Q: What does HSE06-D3(BJ)//r2SCAN+rVV10 give for a neutral O atom on C's site in 4H-SiC(11-20) with hydrogen surface termination (1.07 nm² supercell) (remark: r2SCAN+rVV10 missed its lab check; includes a rearrangement of the surface; other bonds change too; the dopant has lost some of that site's bonds)?
A: The segregation energy from the fifth atomic layer to the surface layer, negative if favorable is -1.07 eV and the segregation energy from the fifth atomic layer to the second atomic layer (negative if favourable) is -0.60 eV.